Simulation summary

RPBE//r2SCAN+rVV10 run on amorphous SiO2 with 4.1 OH per nm², reaction O-H* + O-InMe2* → (O)2InMe* + CH4 (later ligand exchange; following O-H* + InMe3 → O-InMe2* + CH4; the grafted In is bonded to one O of the surface), 1.45 nm² cell (remark: r2SCAN+rVV10 missed its lab check on barriers; one patch of a glass that a learned potential made) finished: E_act = 1.07 eV, ΔE‡_rev (adsorbed products) = 1.15 eV
ωB97M-V//r2SCAN+rVV10 with a CCSD(T) cluster correction run on (2×1) Si(100) with H on every dimer atom, one each, etch step (*Si)2(*SiH)SiF + HF(g) → (*Si)(*SiH)SiF2 + *SiH (HF breaking the Si-Si back bond), in-plane supercell area: 1.18 nm2 (remark: r2SCAN+rVV10 missed its lab check on barriers) finished: activation energy from the adsorbed state = 1.91 eV, ETS relative to the separated reactants = 1.57 eV, barrier height for the reverse reaction = 2.36 eV